First-principles data

* free pair of neutral scandium and nickel atoms, lowest electronic state found, head-on collision, by centre-of-mass energy: scalar-relativistic LDA (remark: not checked against measurements) r_min(E = 1 eV) 1.421 Å, r_min(E = 3 eV) 1.373 Å, r_min(E = 10 eV) 1.265 Å, r_min(E = 30 eV) 1.109 Å, r_min(E = 100 eV) 0.894 Å, r_min(E = 300 eV) 0.695 Å
* electron-impact cracking of AsH2Br gas to AsH2⁺ + Br + 2e⁻: ωB97M-V//ωB97X-D3(BJ) (remark: not checked against measurements) thermodynamic threshold (T = 0 K) 11.83 eV
* the gas-phase dissociation GaHF2 → GaHF + F: CCSD(T)//ωB97X-D3(BJ) (remark: not checked against measurements) bond dissociation energy at 0 K 5.54 eV
* Ta2N (space group P-3m1), randomly placed W atoms on Ta sites, 12.1 per 100 lattice sites, or 18% of the Ta sites: PBEsol (remark: a cell changed shape, which a film might not allow) closest W···W contact 2.73 Å, shortest W–N distance 2.12 Å, shortest W–Ta distance 2.72 Å, closest N···N contact 2.77 Å, shortest N–Ta distance 2.11 Å, closest Ta···Ta contact 2.82 Å
* amorphous In-Ga-Zn-O (In:Ga:Zn = 2:1:1), O atom (bonded to 3 In and 1 Ga at 1.88 to 2.45 Å), defect-free, quenched sample 3: LAK on r²SCAN geometries (remark: such values missed their lab check; a learned potential made the glass) NQCC C_Q for ¹⁷O 2.55 MHz
* bare Mo(110), reaction [C4H9S]* + InMe3 → Me* + [C4H9S]InMe2* (InMe3 = trimethylindium) at a full inhibitor layer of butanethiol (bound by BuSH → C4H9S* + ½ H2; 5.9 per nm²), less one molecule per cell,, 1.54 nm² cell, gas at 10 Pa: transition-state theory on rev-vdW-DF2//r²SCAN+rVV10 (remark: not checked against measurements; from a constrained structure, not a true saddle; with estimated vibrations) log10 of the rate constant from the adsorbed state in s⁻¹ at 250 °C 11.2
* β-Si3N4, silicon–vacancy complex (Si_N–V_N), on the N site with 3 Si neighbours at a mean 1.74 Å and the N site with 3 Si neighbours at a mean 1.74 Å, net spin 1 μB at charge -1 and 0 μB at charge -2: HSE06 (remark: one charge is never the lowest (negative U); such barriers missed their lab check, and real ones can be far lower) classical electron capture barrier at charge -1 from the configuration coordinate diagram 0.95 eV, ΔEb for e⁻ capture (Marcus), initial charge state -1 0.65 eV
* alpha-Al2O3 (space group R-3c), vacancy of O, net spin 1 μB at charge +1 and 0 μB at charge 0: r2SCAN (remark: such energies were too low in their lab check) vertical emission energy for radiative electron capture at charge state +1 2.24 eV, optical ionization energy (vertical) for electron detrapping from charge 0 5.47 eV, vertical photoluminescence energy for hole capture at charge 0 1.68 eV, vertical excitation energy from the VBM to the defect level, initial charge state +1 4.91 eV
* amorphous InGaZnO4 with 6.9 OH per nm², surface In atom (bonded to 4 O, and to O of the adsorbate; 1.4 Å below the adsorbate-free surface's top heavy atom) beside reacted CO2 (turned into CHO3 (with OH from the slab, on In and Zn)), coverage 0.86 per nm²: PBEsol ΔSCF on r²SCAN+rVV10 geometries (remark: its lab check passed, but had no case like this; one small patch, and a learned potential made the glass; the surface is metastable, as it has a lower form; other products may be lower) In 3d5/2 chemical shift referenced to the substrate's own In 3d5/2 line 0.83 eV
* adsorbed In 5-mer on O-modified Ru(0001) (2×2 adlayer, θ = 1/4, hcp threefold sites), lowest form found, unreacted with the surface: r²SCAN+rVV10 (remark: this method missed its lab check; the slab's magnetism may be an artefact) average adatom–adatom binding energy per atom of the cluster, isolated-adatom reference (positive = attractive) 0.09 eV, E_detach (one atom to an isolated adatom) 0.11 eV, Eb/n relative to isolated gas-phase atoms (positive = bound) 3.23 eV, binding energy relative to separate adsorbed clusters of 3 and 2 atoms (positive if bound) -0.01 eV
* sphalerite-structure Al0.67Sc0.33N substituted with oxygen on 6.25% of the anion sites and compensating metal vacancies on 2.08% of the cation sites, stress-free, one quasi-random Al31Sc16N45O3 cell: r²SCAN+rVV10 (remark: not checked against measurements) total energy difference with respect to the wurtzite phase 117.1 meV per formula unit
* LuCoC2 (space group Amm2, no. 38), r2SCAN structure, axes a < b < c: PBEsol average carrier speed at the Fermi level 2.90 ×10⁵ m/s
* m-HfO2, carbon–vacancy complex (C_O–V_O), charge +1, spin 1/2, on the O site with 4 Hf at a mean 2.20 Å and the O site with 3 Hf at a mean 2.08 Å, about C1 symmetry, nucleus: Hf with 6 O at 2.05 to 2.28 Å and 1 C at 2.37 Å, 2.37 Å from the atom with the most spin: HSE06 (remark: this charge is never the stable one; the isotropic part lacks core polarization) isotropic component of the ¹⁷⁷Hf hyperfine tensor 29.0 MHz, axial part (A∥ − A_iso)/2 of the ¹⁷⁷Hf hyperfine tensor 5.60 MHz
* free pair of neutral silicon and barium atoms, lowest electronic state found, spin-unrestricted: scalar-relativistic r²SCAN ⟨S^2⟩ at 1.2 Å separation 0.00, ⟨S^2⟩ at 1.3 Å separation 0.00, ⟨S^2⟩ at 1.4 Å separation 0.00, ⟨S^2⟩ at 1.5 Å separation 0.00, ⟨S^2⟩ at 1.6 Å separation 0.00, ⟨S^2⟩ at 1.8 Å separation 0.00
* aqueous cleavage of the Si-O bond of SiF-O at a corner of the cage Si4O6, whose other corners bear H (a cluster model of SiO2) by H3PO4, 3 further explicit waters, etchant at 1 mol/L, associative path: B3LYP-D4/C-PCM (remark: this method missed its lab check) Gibbs free energy at 25 °C of the upper point relative to the lower point (points taken from the ωB97M-V barrier) 14.2 kJ mol⁻¹
* a-SiC:H with 42 at.% H (modeled as Si40C44H60), reaction Si-H + HF → Si-F + H2 of one molecule with one Si-H bond, at one 1.49 Å bond picked for a low transition state, with the attacked Si bonded to H at 1.49, C at 1.86, C at 1.90 and C at 1.92 Å, and the leaving H to 1 Si: transition-state theory on r²SCAN+rVV10 (remark: not checked against measurements; the glass is a bond-switching model; no tunnelling or back reaction) log10 of the attempt frequency in s⁻¹ at 900 °C, including the zero-point energy factor 12.3
* Cu (space group Fm-3m), solute Si on the (100) surface, unreconstructed, with the step along [011], on the vicinal (9 -1 1) surface with terraces 11.4 Å wide, one Si per 7.6 Å of step, with Si in place of a step-edge Cu atom: PBEsol height h above the ideal (unrelaxed) step edge -0.17 Å, lateral offset from the unrelaxed step edge toward the lower terrace -0.05 Å, minimum Si-Cu distance 2.41 Å
* 4H-SiC (space group P63mc), interstitial O, 4H polytype, charge -2, atom: Si with 1 O at 1.77 Å and 4 C at 1.95 to 1.98 Å, 1.8 Å from the defect: r²SCAN ΔSCF (remark: such values missed their lab check; the frozen core may make Si's shifts 10 to 20% too large) Si 2p XPS chemical shift vs. the equivalent site in the defect-free crystal -0.81 eV, Si 2p BE shift referenced to the mean over Si sites in the pristine host -0.79 eV, initial-state term of ΔEB(Si 2p) (defective minus perfect crystal, same site) -0.75 eV, core-hole screening component of the silicon 2p XPS chemical shift vs. the same crystallographic site in the defect-free crystal -0.06 eV
* OH-terminated amorphous SiO2 (4.1 OH nm⁻²), band of the O-H stretch of weakly hydrogen-bonded OH bonded to Si (one mode per cell) at the reacting site after the step O-H* + SiMe3Cl → O-SiMe3* + HCl, 1.5 nm² cell: rev-vdW-DF2 (remark: such values missed their lab check in r2SCAN+rVV10; one small patch, and a learned potential made the glass; the product may have lower forms) harmonic frequency 3648 cm^-1
* MFM capacitor at V = 0 (film: Pca21 HfO2 (001), both electrodes: Nb (110)), 8 cation planes thick, bcc Nb strained to fit the film, abrupt single-domain model, polarization counted from cubic fluorite: TASK on r²SCAN+rVV10 geometries (remark: the same calculation in r2SCAN+rVV10 missed its lab check; includes any change in the interface's bonding) ΔφBn on switching P from pointing toward the electrode to pointing away from it -0.25 eV
* wurtzite AlN alloyed with Mg and Zr at 16.7% and 16.7% of the cation sites, respectively, (0001) film at +1% biaxial strain, one quasi-random Al32Mg8Zr8N48 cell: PBEsol (remark: the same calculation in r2SCAN+rVV10 missed its lab check) thickness-mode electromechanical coupling coefficient kt² 25.8 %
* gas-phase dissociative ionization e⁻ + MoMe → Mo⁺ + CH3 + 2 e⁻: PBE0-D3(BJ)//ωB97X-D3(BJ) (remark: not checked against measurements) thermodynamic threshold (T = 0 K) 9.24 eV
* surface reaction ScBr3* + AlI2* ⟶ AlBrI2* + ScBr2* on the Al/Sc-terminated Al3Sc(111) slab: rev-vdW-DF2 (remark: this method puts whole depositions too far uphill) surface reaction energy ΔE, each adsorbate in its own cell 0.71 eV
* Co at the coincidence interface of Ir(111) with Si-terminated 3C-SiC(111), substituting on the most open Ir site, one solute atom per 0.77 nm², matched at 4:3 surface cells, rotated by 30°, SiC strained by 1.9% and 1.9%: r2SCAN (remark: not checked against measurements; an idealized interface, with no sites tried inside the SiC) impurity segregation energy with respect to the substitutional position in bulk Ir (negative = attractive) -0.24 eV
* Si (space group Fd-3m, no. 227), C on Si's site at the intrinsic stacking fault on (111), charge 0, relative to its site in the bulk: r²SCAN (VASP) (remark: not checked against measurements) relative energy of the site with local hexagonal stacking at a distance of 0.4 Å from the middle of the fault 0.059 eV, relative energy of the site with local hexagonal stacking at a distance of 2.8 Å from the middle of the fault 0.074 eV, E_seg (cubic stacking, 3.6 Å from the fault midplane) 0.003 eV, E_seg (cubic stacking, 5.9 Å from the fault midplane) 0.019 eV, E_seg (cubic stacking, 9.8 Å from the fault midplane) 0.002 eV
* the gas-phase reaction Si(NH2)(OMe)3 → Si(NH2)(OMe)2 + OMe: PBE0-D3(BJ) (remark: not checked against measurements) bond strength as the dissociation enthalpy at T = 298 K 482.1 kJ mol⁻¹, entropy of reaction at 298 K and 1 bar 178 J/(mol K)
* gaseous CH3N(CH2)CH2CH3: ωB97M-V//ωB97X-D3(BJ) (remark: not checked against measurements) adiabatic ionisation energy 5.39 eV
* Hf0.5Zr0.5O2 in the tetragonal P42/nmc structure with Zn replacing 3.12% of the cations, charge-balanced by vacancies on 1.56% of the O sites, clamped to the polar phase's (001) plane at +2% biaxial strain, in its own lowest orientation, one quasi-random Zr16Hf15ZnO63 cell: r2SCAN (remark: the same calculation in r2SCAN+rVV10 missed its lab check; the tetragonal cell is distorted, and is tetragonal only on average; linear only in small fields; functionals disagree widely) mean strain-clamped static permittivity, electronic plus ionic 37.2, static ε^S33 in the film frame, with the fourfold axis in the film plane 39.7, minimum principal static dielectric constant (clamped, constant strain) 18.3, intermediate principal value of the clamped static dielectric tensor 39.4, largest principal static dielectric constant at fixed strain 53.8
* gas-phase dissociation LaMeCl2⁺ → LaCl2 + CH3⁺: ωB97M-V//ωB97X-D3(BJ) (remark: not checked against measurements) E_diss at 0 K 4.45 eV
* native oxide of tungsten, modeled as amorphous WO3 with 4.1 OH per nm², reaction O-H* + Hf(NMe2)4 → O-Hf(NMe2)3* + HNMe2 (Hf(NMe2)4 = tetrakis(dimethylamido)hafnium) at a full inhibitor layer of bis(dimethylamino)dimethylsilane (bound by SiMe2(NMe2)2 + 2 H* → SiC4H13N* + C2H7N; 2.0 per nm²), less one molecule per cell,, 1.46 nm² cell, gas at 10 Pa: transition-state theory on optB88-vdW//r²SCAN+rVV10 (remark: not checked against measurements; from a constrained structure, not a true saddle; one patch of a glass that a learned potential made; the true top may be higher; with estimated vibrations) lg(r_net / s⁻¹) per site, competing pathways excluded, T = 150 °C -4.2, lg(r_net / s⁻¹) per site, competing pathways excluded, T = 250 °C -4.4, lg(r_net / s⁻¹) per site, competing pathways excluded, T = 350 °C -4.5
* gaseous RhF2, name: rhodium difluoride: ωB97M-V//ωB97X-D3(BJ) energy of the optimised cation relative to the vertically ionised molecule -0.31 eV, energy of the optimised anion relative to the vertically formed anion -0.15 eV
* gaseous SiO(OH)2⁻, doublet, anion of: dihydroxooxosilicon: ωB97X-D3(BJ) Hirshfeld charge on Si 0.12 e, Hirshfeld charge on the terminal O atom bonded to the central Si -0.64 e, Hirshfeld partial charge of each hydroxide ligand -0.25 e, Hirshfeld Nα − Nβ for the Si atom 0.69, Hirshfeld Nα − Nβ for the terminal O on the central Si 0.12, Hirshfeld spin population ρs of each hydroxo group 0.09